{"formula": "Hf3InN", "sg": "Cmcm, #63", "xc": "r²SCAN+rVV10, from the optical spectrum", "ħω_p (Drude) [eV]": 3.84}
{"formula": "LiAuS2", "sg": "P42/mmc, #131", "xc": "r²SCAN+rVV10", "V/N [Å^3/atom]": 19.9}
{"formula": "NaNbN2", "sg": "R-3m, #166", "xc": "r²SCAN+rVV10", "V/N [Å^3/atom]": 11.8}
{"formula": "Zn4BeO5", "sg": "I-4, #82", "xc": "r²SCAN", "V/N [Å^3/atom]": 10.6}
{"formula": "Tb2TcAl", "sg": "Fm-3m, #225", "xc": "r²SCAN+rVV10", "V/N [Å^3/atom]": 21.6}
{"formula": "MgHf2RuRh2", "sg": "P4/mmm, #123", "xc": "PBEsol", "smallest principal value of the phonon-limited resistivity tensor at 300 K [μΩ-cm]": 21.05, "electrical resistivity anisotropy ratio (max/min)": 1.08, "resistivity due to phonon scattering at 77 K, calculated with Ziman's formula [μΩ-cm]": 3.48, "phonon-limited TCR at 300 K [% per K]": 0.362, "Drude transport lifetime τtr at T = 300 K [fs]": 44.6, "ħω_p (PBEsol) [eV]": 2.23}
{"formula": "PbBrCl3", "sg": "C2/m", "xc": "r²SCAN", "formation energy from the elements [eV per atom]": -0.85}
{"formula": "Re2CuAl2", "sg": "I4/mmm, #139", "xc": "r²SCAN+rVV10", "spin polarization P of the electric current (P < 0 for minority spin) [%]": 0.0, "rms electron velocity at the Fermi level [10⁵ m/s]": 4.93, "ωp,min over all directions [eV]": 1.90, "ρλ figure of merit [10⁻¹⁶ Ω m²]": 17.5, "ρλ along the best axis [10⁻¹⁶ Ω m²]": 12.9, "ρλ figure of merit along the least favorable axis [10⁻¹⁶ Ω m²]": 64.1}
{"formula": "wolframite-type indium orthotantalate", "xc": "HSE06", "calculated min. direct gap [eV]": 5.53, "volumetric mass density [g cm⁻³]": 8.25, "formation energy ΔEcp relative to the most competing phases [meV per atom]": -54}
{"formula": "Rb2(N3)(OCN)", "sg": "Fmm2, #42", "xc": "r²SCAN+rVV10", "net magnetization [μB per atom]": 0.00}
{"formula": "YCuS2", "sg": "P212121, #19", "xc": "r²SCAN", "largest principal effective mass of holes [m₀]": 3.93, "splitting between the top two valence bands at the VBM [eV]": 0.14, "smallest splitting between the lowest and next conduction bands near the conduction band minimum [eV]": 0.21, "smallest separation ΔE_min to the next band for near-edge hole states [eV]": 0.00, "average effective mass of the heavier carrier [m₀]": 1.43}
{"formula": "Ca3SbH(BH4)2", "sg": "P21, #4", "xc": "r²SCAN", "V/N [Å^3/atom]": 13.3}
{"formula": "Ba4HfSn3O12", "sg": "Im-3m, #229", "xc": "r²SCAN, averaged at 300 K", "mean hole effective mass mh* [m₀]": 2.01}
{"formula": "LuGaH", "sg": "Cmcm", "xc": "r²SCAN+rVV10", "net magnetization [μB per atom]": 0.00}
{"formula": "LaTiNbO6", "sg": "Pna21", "xc": "at 0 K, LDA", "largest clamped electro-optic coefficient [pm/V]": 5.53, "largest n³r at constant strain [pm/V]": 95.4, "largest clamped electro-optic figure of merit n³r/ε with ε along the field [pm/V]": 0.79}
{"formula": "La3SnN", "sg": "Pm-3m, #221", "xc": "r²SCAN+rVV10", "volumetric mass density [g cm⁻³]": 6.92, "formation energy ΔEcp relative to the most competing phases [meV per atom]": -45, "cohesive energy [eV per atom]": 5.38, "electronic DOS g(EF) [per eV per atom]": 0.62}
{"formula": "KLiF2", "sg": "Pnma, #62", "xc": "r²SCAN", "net magnetization [μB per atom]": 0.00}
{"formula": "beryllium polyphosphate", "sg": "I-42m, #121", "xc": "r²SCAN, of the electrons alone, at long wavelengths", "linear birefringence": 0.014, "real part of the refractive index": 1.435}
{"formula": "LiBiTe2", "sg": "Fdd2", "xc": "r²SCAN+D4", "formation energy from the elements [eV per atom]": -0.57}
{"formula": "arsenopyrite-type FeAsTe", "xc": "r²SCAN", "formation energy from the elements [eV per atom]": -0.12}
{"formula": "NiP4", "sg": "Pc", "xc": "r²SCAN", "formation energy from the elements [eV per atom]": -0.18}
{"formula": "Hf2ZrTiH4", "sg": "Cmmm, #65", "xc": "r²SCAN", "formation energy from the elements [eV per atom]": -0.43}
{"formula": "Hg2Mo2O7", "sg": "P-1", "xc": "r²SCAN", "volumetric mass density [g cm⁻³]": 5.91, "formation energy ΔEcp relative to the most competing phases [meV per atom]": 63, "cohesive energy [eV per atom]": 4.49}
{"formula": "SrPdSb", "sg": "P63/mmc, #194", "xc": "r²SCAN+rVV10", "V/N [Å^3/atom]": 27.0}